crystal; space group; case; theory; remark; result
In2P4SnZn; No. 121; self-trapped hole (STH); r2SCAN; no self-trapped carrier was found; polaron binding energy 0.00 eV
tetragonal perovskite lead titanium oxide; -; self-trapped electron polaron; r2SCAN; no self-trapped carrier was found; polaron binding energy 0.00 eV
C10H14Cu2I2N4Se2; No. 14; self-trapped hole (STH); r2SCAN+rVV10; no self-trapped carrier was found; polaron binding energy 0.00 eV
yttrium orthovanadate; No. 63; self-trapped hole (STH); r2SCAN; -; "polaron binding energy 0.57 eV; level position above the VBM 1.63 eV; energy cost of the lattice distortion 1.06 eV; barrier height for site-to-site hopping 0.05 eV"
GaLiO6Si2 clinopyroxene; No. 15; self-trapped electron polaron; r2SCAN; The perfect crystal gains by a distortion that a defect or a carrier set off in another calculation, so it is probably unstable at 0 K, and these numbers are for the undistorted form; "polaron binding energy 0.32 eV; trap level below the conduction band edge 2.28 eV; energy cost of the lattice distortion 1.96 eV; barrier height for site-to-site hopping 0.32 eV"
ordered Hg0.5Zn0.5Te; No. 115; self-trapped electron polaron; r2SCAN+rVV10; no self-trapped carrier was found; polaron binding energy 0.00 eV
ordered Cd0.8Zn0.2Te; No. 160; self-trapped electron polaron; r2SCAN+rVV10; no self-trapped carrier was found; polaron binding energy 0.00 eV
AgCdInS3; No. 8; self-trapped hole (STH); r2SCAN+rVV10; no self-trapped carrier was found; polaron binding energy 0.00 eV
K2AgAs3Se6; P21/c; self-trapped hole; r2SCAN+rVV10; -; "polaron binding energy 0.13 eV; level position above the VBM 0.32 eV; energy cost of the lattice distortion 0.19 eV"
orthorhombic BiSbSe3; -; self-trapped hole (STH); r2SCAN+rVV10; no self-trapped carrier was found; polaron binding energy 0.00 eV
Sr(NO3)2; Pa-3; self-trapped electron; r2SCAN; -; "polaron binding energy 1.58 eV; trap level below the conduction band edge 3.68 eV; energy cost of the lattice distortion 2.10 eV; barrier height for site-to-site hopping 0.79 eV"
Al17N3O21; No. 1; self-trapped hole (STH); r2SCAN; -; "polaron binding energy 1.18 eV; level position above the VBM 2.59 eV; energy cost of the lattice distortion 1.41 eV"
lanthanum copper oxysulfide; No. 129; self-trapped hole (STH); r2SCAN; no self-trapped carrier was found; polaron binding energy 0.00 eV
Al3CuP2Se2; No. 115; self-trapped electron polaron; r2SCAN; no self-trapped carrier was found; polaron binding energy 0.00 eV
InSSb; No. 12; self-trapped electron polaron; r2SCAN+rVV10; no self-trapped carrier was found; polaron binding energy 0.00 eV
CuAu-I ordered InGaAs2; P-4m2; self-trapped electron; r2SCAN+rVV10; no self-trapped carrier was found; polaron binding energy 0.00 eV